Calculated properties

Q: What does HSEsol give for Mn2MoN [P-6m2]?
A: The calculated E_g is 0.00 eV.

Q: What does AM05 give for CrPt3 [I4/mmm] (spins parallel)?
A: The calculated E_g is 0.00 eV.

Task: estimate the vdW-DF3-opt2 result for ordered Ca2PCl0.5I0.5 [R-3m].
Answer: calculated E_g 1.56 eV

Q: What does PBE0 give for alpha-strontium metasilicate [C2/c] ((010)-plane biaxial strain: -1.5%, cell clamped out of plane)?
A: The calculated E_g is 7.27 eV.

Task: estimate the DFT (PBEsol) result for Hg4AgAl3 [P4/mmm].
Answer: calculated E_g 0.00 eV

Q: What does HSE06 hybrid DFT give for plutonium diselenide [P4/nmm] ((001)-plane biaxial strain: +1.5%, cell clamped out of plane)?
A: The calculated E_g is 0.00 eV.

Task: estimate the LAK result for Ga4N3P [Cm].
Answer: calculated E_g 0.31 eV

Task: estimate the r2SCAN meta-GGA result for CrW3C2N2 [P3m1].
Answer: calculated E_g 0.00 eV

Task: estimate the mBJ result for zinc germanium phosphide [Aem2].
Answer: calculated E_g 0.72 eV
As measured, ZnGeP2 (chalcopyrite, I-42d) has a band gap of 2.2 eV (298 K).

Task: estimate the OFR2 result for Ti2CrCN2 [Fmm2] (at p = 8 GPa).
Answer: calculated E_g 0.00 eV

Task: estimate the HSE06 hybrid DFT result for Nb4Ru2Mo3 [P-3m1].
Answer: calculated E_g 0.00 eV

Q: What does HSE12s give for Ti2TaMoRh2 [P4mm] (lattice fixed to that of Ti2TaMoCu2)?
A: The calculated E_g is 0.00 eV.